DFT results

At the PBE0-D3(BJ)//ωB97X-D3(BJ) level, the gas-phase ion-pair formation e⁻ + Bi(NMe2)3 → Bi(NMe2)2⁺ + NMe2⁻ + e⁻ (remark: not checked against measurements) shows a thermochemical threshold Eth(0 K) of 7.55 eV.